Calculated properties

Calculations on Bi₂S₂ICl in Pmm2, No. 25 with r2SCAN+rVV10 yield an average volume per atom of 31.4 Å³/atom.
Calculations on Er₅V₂O₁₂ in P1̄, No. 2 with r2SCAN+U yield an average volume per atom of 12.3 Å³/atom.
Calculations on Ti₃AlCN in P3̄m1, No. 164 with r²SCAN yield an average volume per atom of 12.3 Å³/atom.
Calculations on Ba₂Ag₃ZnSn₄ in P4̄m2, No. 115 with r²SCAN yield an average volume per atom of 26.5 Å³/atom.
Calculations on Rb₂GeSb₂ in Ibam, No. 72 with r2SCAN+rVV10 yield an average volume per atom of 39.5 Å³/atom.
With r²SCAN, we obtain for TaFeOsGa in F-43m an average volume per atom of 13.9 Å³/atom.
Calculations on TlAgCoBr₄ in I4̄, No. 82 with r2SCAN+U+rVV10 yield an average volume per atom of 32.0 Å³/atom.
With r²SCAN, we obtain for ZnTiSb(PO₄)₃ in R3c, No. 161 an average volume per atom of 12.2 Å³/atom.